First-principles data

tetragonal AgAl$_{3}$As$_{2}$Te$_{2}$ (P$\bar{4}$m2) | an optimally tuned hybrid (PBE-based) | tuned share of exact exchange at short range: 35.6 % | spread of the Wannier function that it's tuned on: 3.03 Å²
CaLu2O4 (Pnma) | r2SCAN meta-GGA (remark: without LO-TO splitting) | highest zone-center phonon: 657 cm-1
tetragonal Au$_{2}$CaMg$_{4}$ (P4$_{2}$/mnm) | r2SCAN meta-GGA | calculated band gap: 0.0 eV
tetragonal BiBr$_{2}$NdO$_{2}$ (P4/nmm) | HSE06 hybrid DFT (remark: 4f levels left out) | calculated band gap: 3.2 eV
hexagonal O$_{2}$SSc$_{2}$ (21$\bar{3}$0) surface (P6$_{3}$/mmc) | r2SCAN+rVV10 | surface energy: 1.4 J/m2
Hf3TiC4 (R-3m) | r2SCAN meta-GGA | ratio of the second-greatest to the greatest of the three principal plasma energies: 0.98 | share of sunlight that a flat surface absorbs: 51 % | transmittance of daylight through a film 10 nm thick: 33 % | plasmonic quality −ε1/ε2 at 633 nm: 0.00 | reflectance at 633 nm: 45 % | contrast of the reflectance between polarisations at 633 nm: 0 points
monoclinic CoLa$_{3}$Zn (1 0 2) surface (P2$_{1}$/m) | r2SCAN meta-GGA | surface energy: 0.8 J/m2
LiCdInSe3 (Cm) | r2SCAN+rVV10 | density: 4.90 g/cm³ | energy above competing phases: 9 meV/atom | cohesive energy: 3.20 eV/atom
orthorhombic CaO$_{4}$Ti$_{2}$ (Cmcm) | r2SCAN+rVV10 | density: 4.47 g/cm³ | energy above competing phases: 31 meV/atom | cohesive energy: 6.65 eV/atom | states at Fermi level: 0.38 per eV per atom
tetragonal Hg$_{4}$MgTe$_{5}$ (I$\bar{4}$), temperature: 300, grain: 20, mass of: Mg, mass: 200.6 | Boltzmann equation in the hybrid HSE06, with Mg's mass set to 200.6 | mean lattice thermal conductivity in grains of 20 nm at 300 K by the Boltzmann equation in HSE06, with one element's mass changed: 0.47 W/(m K)
tetragonal CuRe$_{4}$Ti$_{5}$ (P4/mmm), gap: HSE06, wavelength: 365, period: 100, width: 30, height: 200 | Meep, on r2SCAN | wire-grid extinction ratio at 365 nm: 65.0 dB | wire-grid transmittance at 365 nm: 52 %
LaRuGe2 (P21/m), (100) surface | r2SCAN meta-GGA | work function: 3.0 eV
orthorhombic As$_{3}$OSr$_{3}$Ta (Pnma) | r2SCAN meta-GGA | magnetic moment: 0.0 μB/atom
monoclinic O$_{5}$V$_{2}$ (C2/m) | DD-r2SCANH | calculated band gap: 3.7 eV [experiment: O5V2 (Pmmn): band gap 2.23 eV]
trigonal O$_{9}$Sr$_{3}$Ta$_{2}$Zn (P$\bar{3}$m1), gap: own | MPB, on r2SCAN | shortest wavelength at which a waveguide's dispersion is anomalous: 661 nm
rhombohedral Pd$_{3}$S$_{4}$ (R$\bar{3}$m) | r2SCAN meta-GGA | phonon-limited resistivity at 300 K along the best direction in r2SCAN, with any correction for spin-orbit coupling: 26.29 μΩ cm
hexagonal BCo$_{4}$Y (11$\bar{2}$3) surface (P6/mmm) | r2SCAN meta-GGA | surface energy: 2.2 J/m2
orthorhombic O$_{4}$Pb$_{3}$ (2 1 0) surface (Pbam) | r2SCAN meta-GGA | surface energy: 0.3 J/m2
orthorhombic BBi$_{2}$O$_{5}$ (Cmc2$_{1}$) | G₀W₀@r2SCAN | narrowing of the bands at the Fermi level by G0W0 from r2SCAN: -2 % | occupied bandwidth by G0W0 from r2SCAN: 7.21 eV | quasiparticle weight Z at the Fermi level by G0W0 from r2SCAN: 0.569
monoclinic AsInTe$_{3}$ (P2$_{1}$/c) | HSE06 hybrid DFT | formation energy: -0.1 eV/atom
tetragonal Nb$_{2}$O$_{7}$Sr$_{3}$ (P4$_{2}$/mnm) | r2SCAN meta-GGA | bulk modulus: 156 GPa
ScCrO3 (Pnma), temperature: 300 | Boltzmann equation in the hybrid HSE06 | mean width of the phonons, as a share of their frequency, at 300 K by the Boltzmann equation in HSE06: 2.36 % | share of the lattice thermal conductivity that is tunnelling between modes at 300 K by the Boltzmann equation in HSE06: 12.07 %
monoclinic La$_{3}$SnTe$_{2}$ (C2/c) | r2SCAN meta-GGA | bulk modulus: 53 GPa
HfZr2N4 (Pnma) | r2SCAN meta-GGA | bulk modulus: 209 GPa